First-principles data

r2SCAN+rVV10 gives HfTa2Ge (P42/n) (face: (0 0 1)) a share of the equilibrium shape on {001} of 3 %.

r2SCAN meta-GGA predicts that tetragonal LiBaAgSnS4 (I-4) (face: (0 0 1)) has a share of the equilibrium shape on {001} of 16 %.

r2SCAN meta-GGA gives tetragonal Ti4O4N (I4/m) (face: (0 0 1)) a share of the equilibrium shape on {001} of 24 %.

r2SCAN meta-GGA predicts that tetragonal Ho5Os4Ge10 (P4/mbm) has a share of the equilibrium shape on {001} of 1 %.

r2SCAN meta-GGA gives BaOs2As2 (I4/mmm) (face: (0 0 1)) a share of the equilibrium shape on {001} of 30 %.

r2SCAN meta-GGA predicts that Li4UO5 (I4/m) (face: (0 0 1)) has a share of the equilibrium shape on {001} of 24 %.

r2SCAN meta-GGA gives tetragonal YSc2PbN (P4/mmm) (face: (0 0 1)) a share of the equilibrium shape on {001} of 26 %.

r2SCAN+rVV10 gives tetragonal Ba2Nd2Cd2H (I4/mmm) a share of the equilibrium shape on {001} of 44 %.